According to r2SCAN+U, triclinic Mg3W2O10 (P-1, no. 2) has a heat of formation of -2.42 eV atom⁻¹.